1. gas-phase reaction Zn(NEtMe)2 + HF → ZnF(NEtMe) + HNEtMe: ωB97M-V//PBE0-D3(BJ) (remark: not checked against measurements) reaction enthalpy at 298 K -55.7 kJ/mol, Gibbs energy of reaction at 298 K and 1 bar -67 kJ/mol, Gibbs energy of reaction at 500 K and 1 bar -77 kJ/mol, Gibbs energy of reaction at 700 K and 1 bar -86 kJ/mol
2. gas-phase S atom loss from CuS⁺ to form Cu⁺: ωB97M-V//ωB97X-D3(BJ) (remark: not checked against measurements) dissociation energy at 0 K 2.07 eV